DFT results

Ti$_3$Pt$_4$Si$_4$ in Immm, #71 / SCAN+rVV10 / formation energy from the elements -1.04 eV atom⁻¹
GaBi in P2/m / r²SCAN / a 3.437 Å / lattice constant b 4.523 Å / unit-cell parameter c 3.354 Å / mass per unit volume 8.879 g/cm3 / nearest-neighbor distance averaged over all atoms 3.277 Å / average bond length from Ga to its 12 closest atoms 3.331 Å
HfPd$_2$In in P4/mmm, #123, substitutional Mg impurity at the In site, +1.6% biaxial strain in the (001) plane (indexed on the ordered cell), 1 in 8 / HISS / density of states within about 0.4 eV of the Fermi energy 0.379 states/eV per atom
SrMg$_2$Zn$_2$In$_2$ in R$\bar{3}$m, #166, (11$\bar{2}$0) surface plane, 9.2 Å thick film / HSE06 / computed E$_{gap}$ 0.00 eV
HfSnS$_4$ in P3m1, #156, neutral antisite Hf on the Sn sublattice (site 1 of 2), simulation box of 48 atoms / r2SCAN+D3(BJ) / mean radial shift ⟨Δr⟩ of the defect's first neighbours (negative if inward) -0.005 Å / maximum displacement of a host atom from its unrelaxed position 0.016 Å
Ti$_3$VMn$_4$ in P4/mmm, #123 / vdW-DF-cx / density of states within about 0.4 eV of the Fermi energy 1.023 states/eV per atom
theta-Al2Cu in I4/mcm, Ti substituting for Cu, 12.5% Ti / LDA / density of states within about 0.4 eV of the Fermi energy 0.385 states/eV per atom
ordered Mg$_{0.6}$Hg$_{0.4}$Se in I$\bar{4}$m2, #119, substitutional P impurity at the Se site (next to 4 Hg), 1/25 substitution / HSE06 (remark: doubtful: a missing or small moment may come from starting with too little spin, or none) / computed widest gap in the density of states around E$_F$ 1.333 eV / computed E$_{LUMO}$ − E$_{HOMO}$ 0.000 eV